First-principles data

Task: estimate the r²SCAN+rVV10 result for perovskite SrHfS₃.
Answer: density 5.23 g/cm³, energy above competing phases 11 meV/atom and cohesive energy 5.68 eV/atom

Task: estimate the DFT-r2SCAN result for a Ni₅PtZn₂(001) slab (I4/mmm).
Answer: surface energy 2.00 J/m2

Q: What does DFT-r2SCAN give for CaBiMgO₂(AsO₄) (Pnma)?
A: The bulk modulus is 81 GPa.

Task: estimate the DFT-r2SCAN result for WFe₆Ga₂ (P3̄1m).
Answer: volume 12.6 Å³/atom

Task: estimate the DFT-PBEsol result for La₄N₂F (R3̄m).
Answer: density 6.80 g/cm³, energy above competing phases 22 meV/atom and states at Fermi level 0.65 per eV per atom

Q: What does r²SCAN+rVV10, against HSE06's band edges give for the H interstitial in BSe (R3̄m) (remark: relaxed again to a c axis 13% shorter than its try's)?
A: The defect's donor level, below the conduction-band bottom is 1.46 eV, the defect's acceptor level, above the valence-band top is 1.19 eV, the defect's deepest level, from the nearer band edge is 1.19 eV and the formation energy of interstitial H⁺ at the valence-band top is 1.67 eV.

Q: What does the study of a defect in HSE06 (with r²SCAN+rVV10's lattice and size correction) give for a vacancy on the Se sublattice in AsPSe₃ (P2₁/c)?
A: The defect's donor level by HSE06, below the conduction-band bottom is 2.13 eV, the defect's acceptor level by HSE06, above the valence-band top is 1.88 eV and the defect's deepest level by HSE06, from the nearer band edge is 0.49 eV.

Task: estimate the r²SCAN+U result for fresnoite-type Rb₂V₃O₈ (remark: the magnetic order is undecided).
Answer: largest atomic moment 0.63 μB, magnetisation 0.05 T and lead of parallel spins over the best other order 0.0 meV per magnetic atom

Task: estimate the DFT-r2SCAN result for CsRbHg (R3m).
Answer: net magnetic moment 0.00 μB/atom

Task: estimate the DFT-r2SCAN result for VGeSi (P3₂12).
Answer: density 6.24 g/cm³, energy above competing phases 109 meV/atom, cohesive energy 4.67 eV/atom and states at Fermi level 0.44 per eV per atom

Task: estimate the DFT-r2SCAN result for Ti₈Re₂Os₇Si₂ (I4/mmm).
Answer: density 13.02 g/cm³, energy above competing phases 14 meV/atom, cohesive energy 7.01 eV/atom and states at Fermi level 0.13 per eV per atom

Task: estimate the r²SCAN+U result for Mg5Ni3Ta4O18 (P3).
Answer: calculated least direct gap 3.98 eV and calculated band gap with spin-orbit coupling 3.77 eV